- CdB4N4 [P-6m2]: r²SCAN+rVV10 1550 nm reflectivity contrast between light polarizations 81 points